DFT results

| compound | space group | functional | result |
|---|---|---|---|
| As1 Rh2 | Fm-3m | r²SCAN | solar absorptance of a flat surface 43 %; plasmonic figure of merit −ε′/ε″ at 800 nm 0.09; 800 nm reflectivity 51 %; visible light transmission (VLT) at 10 nm film thickness 26 % |
| Cs1 Rh2 Si2 | I4/mmm | r2SCAN+rVV10 | solar absorptance of a flat surface 59 %; plasmonic figure of merit −ε′/ε″ at 633 nm 0.00; 633 nm reflectivity 37 %; difference in %R between polarizations (λ = 633 nm) 20 points |
| Ba1 Cu2 Zn3 | P6/mmm | r²SCAN | solar absorptance of a flat surface 28 %; plasmonic figure of merit −ε′/ε″ at 633 nm 0.78; 633 nm reflectivity 68 %; visible light transmission (VLT) at 10 nm film thickness 30 % |
| Ga2 K1 Sn2 | I4/mmm | r²SCAN | solar absorptance of a flat surface 40 %; plasmonic figure of merit −ε′/ε″ at 555 nm 0.00; 555 nm reflectivity 43 %; visible light transmission (VLT) at 10 nm film thickness 28 %; difference in %R between polarizations (λ = 555 nm) 14 points; middle principal plasma frequency normalised by the highest 1 |